At the VASP (r²SCAN) level, GaAs with 1.1×10¹⁵ cm⁻³ Ge at +0.3% strain shows an E_bind of 28.2 meV, a √⟨r²⟩ of 3.53 nm and a temperature at which carriers freeze out of 60.5 K.
At the effective-mass theory with HSE06 parameters and dopant level level, GaP doped with Mg to 1×10¹³ cm⁻³ at a strain of +0.39% shows an E_bind of 45.8 meV.
At the effective-mass theory with HSE06 parameters and dopant level level, InP doped with Cd to 1×10¹³ cm⁻³ at a strain of +0.58% shows an E_bind of 39.7 meV and a √⟨r²⟩ of 2.55 nm.
According to effective-mass theory with HSE06 parameters and dopant level, Si with 4×10¹⁴ cm⁻³ Ga at +0.32% strain has an E_bind of 46.2 meV.
At the effective-mass theory with HSE06 parameters and dopant level level, InP doped with zinc to a concentration of 1.2×10¹⁵ cm⁻³ at a strain of +0.52% shows an E_bind of 36.8 meV and a √⟨r²⟩ of 2.73 nm.
At the VASP (PBEsol) level, Si with 3×10¹⁴ cm⁻³ P at −0.55% strain shows an E_bind of 34.1 meV, a √⟨r²⟩ of 3.30 nm and a temperature at which carriers freeze out of 51.5 K.
According to effective-mass theory with HSE06 parameters and dopant level, GaP doped with beryllium to a concentration of 6×10¹⁵ cm⁻³ at a strain of +0.6% has an E_bind of 44.5 meV and a √⟨r²⟩ of 2.50 nm.
According to effective-mass theory with HSE06 parameters and dopant level, +0.39% strained GaP with Cd doping of 5 × 10¹⁶ cm⁻³ has an E_bind of 63.7 meV and a √⟨r²⟩ of 1.89 nm.
According to effective-mass theory with HSE06 parameters and dopant level, B-doped Si (7×10¹³ cm⁻³) under +0.42% strain has an E_bind of 35.9 meV and a √⟨r²⟩ of 2.93 nm.
According to effective-mass theory with HSE06 parameters and dopant level, InP doped with beryllium to a concentration of 2×10¹⁴ cm⁻³ at a strain of +0.6% has an E_bind of 33.2 meV and a √⟨r²⟩ of 2.98 nm.
According to VASP (r²SCAN), silicon under +0.36% strain with aluminum impurities at a concentration of 3×10¹⁶/cm³ has an E_bind of 40.6 meV, a √⟨r²⟩ of 2.65 nm and a temperature at which carriers freeze out of 127 K.
According to VASP (r²SCAN), GaAs doped with Hg to 1×10¹³ cm⁻³ at a strain of +0.6% has an E_bind of 31.2 meV, a √⟨r²⟩ of 3.11 nm and a temperature at which carriers freeze out of 39.9 K.